First-principles data

HfSc2Te4 (Cmmm) | DFT (PBEsol) (remark: without LO-TO splitting) | highest zone-center phonon: 242 cm⁻¹
BiRhSe (P213) | HSE06 hybrid DFT | computed smallest direct gap: 1.042 eV